Computed values

| formula | space group | case | theory | result | expt. |
|---|---|---|---|---|---|
| wurtzite-derived Zn₃MoN₄ | - | C_N (site 2 of 3), on 1 of 16 sublattice sites | r2SCAN meta-GGA | calculated largest energy gap near the Fermi level 1.718 eV; calculated energy gap between occupied and unoccupied states 0.403 eV | - |
| Ta2O5 | Pmmn | - | mTASK | calculated largest energy gap near the Fermi level 3.608 eV; calculated energy gap between occupied and unoccupied states 3.608 eV | Ta2O5 (phase not stated): band gap = 3.9 eV |
| Cs₂Tl₃Br₅ | C2/m | Pb_Tl (6-fold site), on 1 of 9 sublattice sites | BLYP | calculated largest energy gap near the Fermi level 2.669 eV; calculated energy gap between occupied and unoccupied states 0.000 eV | - |
| Zr₄SnSe₁₀ | - | neutral V_Se (site 4 of 5) in a sheet, 30-atom simulation cell | HSE12 | calculated largest energy gap near the Fermi level 1.468 eV; calculated energy gap between occupied and unoccupied states 1.468 eV | - |
| CsLiMgS₂ | C2/m | - | r2SCAN+D4 | calculated largest energy gap near the Fermi level 3.845 eV; calculated energy gap between occupied and unoccupied states 3.845 eV | - |
| Be2La2O5 | C2/c | P substituting for O (site 3 of 4), 1 in 20 | r2SCAN+D3(BJ) | calculated largest energy gap near the Fermi level 1.991 eV; calculated energy gap between occupied and unoccupied states 1.074 eV | - |
| NaHF₂ (sodium bifluoride) | Pnnm | Hg_Na, on 1 of 8 sublattice sites | HSE06 hybrid DFT | calculated largest energy gap near the Fermi level 3.860 eV; calculated energy gap between occupied and unoccupied states 1.481 eV; total spin magnetic moment of the cell 1 μ_B; largest local magnetic moment (spin contribution) 0.527 μ_B | - |
| KNbO₃ (potassium niobate) | Pm | La_Nb, on 1 of 6 sublattice sites | HSE06 hybrid DFT | calculated largest energy gap near the Fermi level 2.089 eV; calculated energy gap between occupied and unoccupied states 0.418 eV; total spin magnetic moment of the cell 2 μ_B; largest local magnetic moment (spin contribution) 0.705 μ_B | - |